Computed values

AM05 predicts that Co4ZnAl3 (space group P4/mmm, No. 123) (keeping the Co4ZnGa3 lattice) has a computed band-gap energy of 0.0 eV.
DFT (r2SCAN) gives Rb2SnBrI3 (space group I4mm, No. 107) (keeping the Cs2SnBrI3 lattice) a computed band-gap energy of 1.2 eV.
DFT (r2SCAN) predicts that ZrTaNi2Au2Al2 (space group P3m1) has a computed band-gap energy of 0.0 eV.
PBEsol+DMFT predicts that TiMnRh2 (space group P4/mmm, No. 123) (remark: not the ground state) has a computed band-gap energy of 0.0 eV.
HISS predicts that YZrTiNi9 (space group R3m, No. 160) (biaxial ε∥ = -2%, (0001) plane) has a computed band-gap energy of 0.0 eV.
DFT-PBEsol predicts that NaAg2TlSe2 (space group P-3m1, No. 164) has a computed band-gap energy of 0.0 eV.
DFT-PBEsol gives Sc3Co2Ga (space group P4/mmm, No. 123) (FM state) a computed band-gap energy of 0.0 eV.
hybrid DFT (HSE06) gives PbSnS2 (space group Amm2, No. 38) (ε_biax = +2% in the (001) plane, all other strains zero) (remark: doubtful: the k-points may have missed a band edge, or a crossing of bands) a computed band-gap energy of 1.3 eV. In the lab, unstrained PbSnS2 (Pnma) shows an optical gap of 1.05 eV.
HISS+SOC predicts that LiZr4TiGe4 (space group P4/m) has a computed band-gap energy of 0.0 eV.
DD-RSH-CAM predicts that NaCaPbNbO6 (space group F-43m) (on the lattice of NaSrPbNbO6) has a computed band-gap energy of 4.4 eV.
HSE06+D3(BJ) predicts that C3H6N10Se3 (space group P1, No. 1) (pressurized to 2 GPa) has a computed band-gap energy of 0.8 eV.
B3LYP predicts that CSe2 (space group P42/mnm, No. 136) has a computed band-gap energy of 3.7 eV.